formula	symmetry	theory	result
RbTlZn2Cl6	C2/c	r2SCAN+rVV10	average net Bader charge per Rb atom 0.87 e; average net Bader charge per Tl atom 0.78 e; average net Bader charge per Zn atom 1.17 e; average net Bader charge per Cl atom -0.67 e
triclinic RbPH2Cl8	No. 2	r2SCAN+rVV10	hole mass 5° off the bc-plane normal 3.2 m_0; valence-band hole effective mass at an angle of 2° to c 8.0 m_0; hole effective mass perpendicular to the ac plane 33 m_0
Sr2Ti6O11N2	Cm	r2SCAN	electron DOS mass m_de 2.7 m_0; N_C (300 K) 1.1e+20 per cm³; energy offset of the second conduction band from the first 0.26 eV; hole effective mass 12 m_0; hole DOS mass m_dh 14 m_0; effective DOS N_v (T = 300 K) 1.2e+21 per cm³
tetragonal Ti-Ga-Al compound Ti9Ga2Al	No. 123	r2SCAN	n(Ti 3d) per atom summed over filled states 2.9; Ti 3d-band center vs. E_F (occupied states) -1.30 eV; n(Ga 4s) per atom summed over filled states 1.2; Ga 4s-band center vs. E_F (occupied states) -7.07 eV; n(Ga 4p) per atom summed over filled states 2.7; Ga 4p-band center vs. E_F (occupied states) -2.64 eV